{"formula": "wurtzite GaN", "case": "In-on-Ga substitution next to a Cd-on-Ga substitution (InGa–CdGa), q = +1, S = 1, approximate C1 symmetry", "xc": "HSE06", "net spin magnetization summed over all Cd sites [electrons]": 0.07, "net spin magnetization summed over all Ga sites [electrons]": -0.07, "net spin magnetization summed over all In sites [electrons]": 0.00, "net spin magnetization summed over all N sites [electrons]": 2.00}